Calculated properties

Calculations on ScHfGaGe3 (Amm2) with DFT-r2SCAN yield a CIELAB a* − b* of 2.9.
With DFT-r2SCAN, we obtain for Fe5Co2 (R-3m, no. 166) a CIELAB a* − b* of 0.6.
With DFT-r2SCAN, we obtain for A15 V3Ge (Pm-3n) a CIELAB a* − b* of -0.2.
Calculations on VFeAs2 (P21/m, no. 11) (wavelength: 633, thickness: 10) with DFT-r2SCAN yield a CIELAB a* − b* of -3.6.
With r²SCAN+rVV10, we obtain for Zr3Ti2Ge3 (P63/mcm, no. 193) a CIELAB a* − b* of -7.1.
Calculations on Nb2CuAl3 (R-3m, no. 166) with DFT-r2SCAN yield a CIELAB a* − b* of 3.8.
With DFT-r2SCAN, we obtain for HfNb3C4 (Cmmm, no. 65) a CIELAB a* − b* of 2.2.
With r²SCAN+rVV10, we obtain for AgMg3Se4 (I-42m, no. 121) a CIELAB a* − b* of 12.5.
With r²SCAN+rVV10, we obtain for CuGa2Te4 (I-42m, no. 121) a CIELAB a* − b* of 2.6.
Calculations on Mg4In3 (Immm) with DFT-r2SCAN yield a CIELAB a* − b* of -1.9.
With DFT-r2SCAN, we obtain for V6MoMn (R-3m) a CIELAB a* − b* of -0.8.
Calculations on La2Te (I4/mmm, no. 139) with r²SCAN+rVV10 yield a CIELAB a* − b* of -22.2.